We ran PBE+D3(BJ) on a sheet of Sn3S4Se2 (space group C2/m) (1 layer) and found that its cleavage energy is 0.32 J/m².

We ran PBE+D3(BJ) on a 2D form of WMoTe4 (space group Pm) (2 layers) and found that its cleavage energy is 0.59 J/m².

We ran PET-OMAD-S+D3(BJ) (machine-learned potential) on a 2D form of BiSbTe3 (space group R3m) (3 layers) and found that its cleavage energy is 0.76 J/m².

We ran r2SCAN+D3(BJ) on a sheet of BiSbSe3 (space group R3m) (3 layers) and found that its cleavage energy is 0.33 J/m².

We ran PBE+D3(BJ) on a 2D form of 2H-WSSe (2 layers) and found that its cleavage energy is 0.64 J/m².

When a sheet of HfSnS2Te2 (space group Pm) (2 layers) is calculated with PBE+D3(BJ), the cleavage energy is 0.35 J/m².

When a 2D form of Mo2S3Se (space group C2/m) (2 layers) is calculated with LDA, the cleavage energy is 0.37 J/m².

We ran PBE+D3(BJ) on a 2D form of In2O2ClBr (space group Pmm2) (2 layers) and found that its cleavage energy is 0.23 J/m².